First-principles data

Si0.5Ge0.5(100)-(2×1) fully H-terminated on the dimers, with 1.6 Cl per nm² on former H sites, recoil ejection of SiCl from the surface, 8.05 eV of recoil energy imparted along the outward normal to the entire SiCl moiety, attached via 3 Si–Ge bonds with its Si lying 1.94 Å beneath the topmost atom, 1.22 nm² simulation cell, 0 K, single run / r²SCAN molecular dynamics / m(SiCl) within the atomic spheres at t = 128.97 fs 0.20 Bohr magnetons / m(SiCl) within the atomic spheres at t = 166.37 fs 0.23 Bohr magnetons